Simulation summary

## CH3NC(CH3)NCH2 adsorbed on Co/Si-terminated CoSi2(110)
rev-vdW-DF2 results
shortest C–Si bond length between adsorbate and surface: 1.95 Å
shortest N–Si bond length between adsorbate and surface: 1.80 Å
shortest N–Co bond length between adsorbate and surface: 1.96 Å
r_max(C–N), adsorbate-internal bonds: 1.46 Å
intramolecular C–C bond length of the adsorbed species: 1.50 Å

## CH* on CsCl-structured RuSi(110), Ru/Si-terminated, precovered with 14.4 Si nm⁻², cell cross-section 0.97 nm^2
rev-vdW-DF2 results
remark: the surface itself rearranges; an adsorbed state may be short-lived
shortest C–Si bond length between adsorbate and surface: 1.89 Å
adsorbate C–H bond length: 1.10 Å

## hexafluoroacetylacetone (enol) adsorbed on bare β-Si3N4(0001), coverage 0.67 per nm², intact
r2SCAN+rVV10 results
remark: the surface is metastable, as it has a lower form; at best metastable, as a reacted form is lower in r2SCAN+rVV10
shortest bond from adsorbate C to surface Si: 1.89 Å
shortest bond from adsorbate O to surface Si: 1.71 Å
shortest bond from adsorbate C to surface N: 1.43 Å

## CH3-precovered (5.2 nm⁻²), Si-terminated NiSi2(111) with adsorbed CH2, cell cross-section 1.15 nm^2
rev-vdW-DF2 results
shortest C–Si bond length between adsorbate and surface: 1.83 Å
shortest C–Ni bond length between adsorbate and surface: 2.10 Å
r_max(C–H), adsorbate-internal bonds: 1.10 Å